With r2SCAN+rVV10, we obtain for the reaction O-H* + O-Al(OiPr)2* → (O)2Al(OiPr)* + iPrOH (later ligand exchange; following O-H* + Al(OiPr)3 → O-Al(OiPr)2* + iPrOH; the grafted Al is bonded to one O and one OH of the surface) on OH-terminated amorphous SiO2 (4.1 OH nm⁻²) (periodic cell with a 1.45 nm² cross section) (remark: not checked against measurements; one patch of a glass that a learned potential made) a reaction energy (to the separated products) of 1.79 eV, a reaction energy (to the separated products, at the best site found) of 1.46 eV, a reaction energy (to the adsorbed products, before desorption) of -0.19 eV and a desorption energy of the gaseous product of 1.99 eV. With DFT-r2SCAN, we obtain for an extra manganese atom in fluorosilicate glass (SiOF) with F content of 7% (q = 0 e, averaged over the simulation cells) (remark: the glass is a bond-switching model; charge or spin leaves the guest in some cells) a Bader charge of Mn (at the transition state of migration) of 1.34 e, a net spin moment (at the transition state of migration) of 5 μB, a distance from Mn to its nearest atom (at the transition state of migration) of 1.91 Å and a strain energy of the glass (at the transition state of migration) of 7.38 eV. With DFT-PBEsol, we obtain for diffusion of the pair of substitutional Mn and a vacancy on Si sites along the Σ11 (113)[1-10] symmetric tilt grain boundary in fluorite NiSi2 (remark: not checked against measurements) a migration barrier (along [1-10]) of 1.58 eV, a migration barrier (along [33-2]) of 1.98 eV, a migration barrier in the easiest direction minus the bulk's of 0.30 eV and a migration barrier in the easiest direction minus the bulk's, plus the segregation energy of -0.35 eV. Calculations on an O atom (bonded to 1 In and 2 Ga; 2.84 Å from the defect) at interstitial H (charge -1; as a hydroxyl; nearest metals Ga at 2.3 Å, Ga at 2.4 Å, In at 2.7 Å, In at 2.8 Å and In at 3.0 Å) in amorphous indium gallium zinc oxide with an atomic ratio of In:Ga:Zn = 2:3:1 with DFT-r2SCAN (remark: such values missed their lab check; a learned potential made the glass; metals trap two of the electrons, and in HSE06 such forms are almost never as stable as charge +1; includes a lasting rearrangement of the glass) yield a quadrupole coupling C_Q of ¹⁷O of 5.13 MHz and a field-gradient asymmetry η of 0.20. Calculations on the etch step HCl(g) → Cl (on 1 Hf) + H (on 1 O), with the surface's H-O formed, and O-H parted (HCl splitting its H-Cl bond, starting over Hf and O) on hydroxylated monoclinic HfO2(-111), with 2.3 terminal OH and 2.3 bridging OH per nm² (1.31 nm² cell) with HSE06-D3(BJ)//r2SCAN+rVV10 (remark: not checked against measurements) yield an adsorption energy before reaction (negative if bound) of -0.60 eV and a reaction energy (from the separated reactants to the product) of -1.70 eV. With PBEsol on HSE06 geometries, we obtain for a pair made of a fluorine atom occupying a nitrogen lattice site and a manganese atom occupying a gallium lattice site in GaN (charge +2, spin 2, about Cs symmetry, nucleus: Ga with 4 N at 1.93 to 1.95 Å, 3.25 Å from the atom with the most spin, mean of 2 alike) a quadrupole coupling eQVzz/h of ⁶⁹Ga of -6.79 MHz and a net spin on the atom (in its Voronoi cell) of 0.017 electrons. Calculations on an O atom (bonded to Ru, and to Pd of the surface; one of 3 alike) of intact adsorbed RuO4 on bare Pd(111) (coverage 0.95 per nm²) with PBEsol ΔSCF on r2SCAN+rVV10 geometries (remark: not checked against measurements) yield a core-level O 1s binding-energy shift (relative to O bonded to Ru in gaseous RuO4, after adding the adsorbate-free surface's work function) of -4.14 eV. Calculations on a short-circuited Mo(110)/Hf0.5Zr0.5O2(001)/Mo(110) capacitor with a polar Pca2_1 film (8 cation planes thick, ordered alloy, bcc Mo strained to fit the film, abrupt single-domain model, polarization counted from cubic fluorite, with Hf in place of all the outermost cations at its top interface, polarized toward the top interface) with RPBE on r2SCAN+rVV10 geometries (remark: not checked against measurements) yield a shift of the top interface's electron barrier from the stoichiometric interface's of 0.02 eV.